DFT results

With r²SCAN with semicore states, we obtain for an O atom (bonded to 3 Ga and 1 Zn at 1.81 to 2.21 Å) in amorphous InGaZnO4 with a low mass density of 4.75 g cm⁻³ (defect-free, quenched sample 7) (remark: such values missed their lab check; a learned potential made the glass) a quadrupole coupling C_Q of ¹⁷O of -2.99 MHz.